{"formula": "orthorhombic BeMo", "sg": "Cmcm, No. 63", "xc": "DFT (r2SCAN)", "modulus of elasticity in shear [GPa]": 167, "Young's modulus [GPa]": 401}
{"formula": "monoclinic Nb2SrO6", "sg": "P2_1/c, No. 14", "xc": "DFT (r2SCAN)", "net magnetic moment μ [μB per atom]": 0.00}
{"formula": "fergusonite NbLuO4", "case": "Co_i defect", "xc": "r2SCAN, against HSE06's band edges", "donor ionization energy [eV]": 0.74, "acceptor ionization energy [eV]": 5.03, "ionisation energy of the defect's deepest level with respect to the closer band edge [eV]": 2.44}
{"formula": "monoclinic Pd8Ge2Sb", "sg": "C2/m, No. 12", "case": "(51-1) slab", "xc": "the study of adsorption in HSE06+D4 (starting from r2SCAN's structures)", "ΔE_H* (HSE06+D4) [eV]": -0.66, "ΔE_S* (HSE06+D4) [eV]": -1.64, "difference in adsorption energies ΔE_ads(H) − ΔE_ads(S) from D4-corrected HSE06 [eV]": 0.98}
{"formula": "hexagonal Ti3Cd2O8", "sg": "P6_3mc, No. 186", "xc": "DFT (r2SCAN)", "volumetric mass density [g cm⁻³]": 5.12, "energy above the lowest-energy combination of other phases [meV/atom]": 60, "E_coh [eV/atom]": 5.66}
{"formula": "tetragonal TaCuAg2Te4", "sg": "P-42m, No. 111", "xc": "hybrid DFT (HSE06)", "theoretical energy gap [eV]": 1.83}
{"formula": "cubic Ne63Br", "sg": "Fm-3m, No. 225", "xc": "hybrid DFT (HSE06)", "theoretical energy gap [eV]": 0.00}
{"formula": "monoclinic Ta2CrS6", "sg": "C2/m, No. 12", "case": "(20-1) slab", "xc": "r2SCAN+rVV10", "surface energy [J/m²]": 0.17}